First-principles data

| Formula | Space group | Functional | Lowest optical phonon frequency at Γ (imaginary shown as negative) [cm^-1] |
|---|---|---|---|
| ordered CuCl0.8Br0.2 | I4/mmm | GFN1-xTB (tight binding) | 39.82 |